First-principles data

MgZnO2 in space group Pmc2₁ doped to 1.3×10²¹ cm⁻³ with Ce on the Mg sublattice (6.25% of sites), ordered alloy, periodic array of neutral dopants, at the undoped r2SCAN lattice, no spin-orbit coupling | HSE06 on r2SCAN geometries (remark: not checked against measurements) | mean energy of the majority-spin Ce f level in the conduction band (above the valence band edge): 6.26 eV | bottom of the majority-spin Ce f level in the conduction band (above the valence band edge): 6.04 eV | top of the majority-spin Ce f level in the conduction band (above the valence band edge): 6.49 eV | filling of the majority-spin Ce f level in the conduction band: 0.0 % | share on Ce of the majority-spin Ce f level in the conduction band: 38 %